Al₂As₅GaIn₂ [R3m] (on the lattice of In2GaAl2P5) was studied in GGA-PBEsol, where its mean nearest-neighbour distance equals 2.400 Å and its average distance from the As site to its 4 nearest neighbors equals 2.439 Å.
Within GGA-PBEsol, NW [P6₃/mmc] (+3% biaxial strain in the (0001) plane, other dimensions held) is found to have a mean nearest-neighbour distance of 2.197 Å, a d_min(W–first shell) of 2.178 Å and a maximum first-shell bond length around tungsten of 2.257 Å.
A nanosheet of Se₄SnZr was studied in GGA-PBEsol, where its mean nearest-neighbour distance equals 2.685 Å, its out-of-plane distance between the outermost atoms equals 3.198 Å, its a-axis lattice constant equals 3.716 Å, its cell parameter along the b axis equals 6.686 Å and its average distance from the Zr site to its 6 nearest neighbors equals 2.688 Å.
AgAuSn₃ [C2] (+2.4% shear strain between [001] and [010]) was studied in GGA-PBEsol, where its mean nearest-neighbour distance equals 2.763 Å, its d_min(Ag–first shell) equals 2.773 Å and its maximum first-shell bond length around silver equals 3.132 Å.
Within GGA-PBEsol, C₅Ti₄W [R-3m] (-2.25% biaxial strain in the (0001) plane, other dimensions held) is found to have a mean nearest-neighbour distance of 2.114 Å, a d_min(W–first shell) of 2.133 Å and a maximum first-shell bond length around tungsten of 2.133 Å.
NbO₁₀Ta₃ [Amm2] (+1.5% uniaxial strain along [100], other dimensions held) was studied in GGA-PBEsol, where its mean nearest-neighbour distance equals 1.870 Å, its d_min(Nb–first shell) equals 1.853 Å and its maximum first-shell bond length around niobium equals 2.003 Å.
zinc blende BeS [F-43m] (-3% uniaxial strain along [001], other dimensions held) was studied in GGA-PBE, where its mean nearest-neighbour distance equals 2.091 Å, its d_min(Be–first shell) equals 2.091 Å and its maximum first-shell bond length around beryllium equals 2.091 Å.
BiCa₂ [I4/mmm] (on the lattice of Sr2Bi) was studied in GGA-PBEsol, where its mean nearest-neighbour distance equals 3.448 Å and its average Ca-site bond length (first coordination sphere) equals 3.548 Å.
Within GGA-PBE, AlCu₃O₆Sc₂ [C2/m] (on the lattice of Cu3In2AlO6) is found to have a mean nearest-neighbour distance of 1.941 Å and an average distance from the Sc site to its 6 nearest neighbors of 2.169 Å.
BrIK₂ [P4/mmm] (+6.75% shear strain between [100] and [001]) was studied in GGA-PBE, where its mean nearest-neighbour distance equals 3.510 Å, its d_min(I–first shell) equals 3.648 Å and its maximum first-shell bond length around iodine equals 3.734 Å.
AlN₃Sr₃ [P6₃/m] (on the lattice of Sr3GaN3) was studied in GGA-PBEsol, where its mean nearest-neighbour distance equals 2.140 Å and its average distance from the Al site to its 3 nearest neighbors equals 1.852 Å.
tetragonal Ag₂HgI₄ (+2.4% biaxial strain in the (001) plane, other dimensions held) was studied in GGA-PBEsol, where its mean nearest-neighbour distance equals 2.808 Å, its d_min(Ag–first shell) equals 2.803 Å and its maximum first-shell bond length around silver equals 2.809 Å.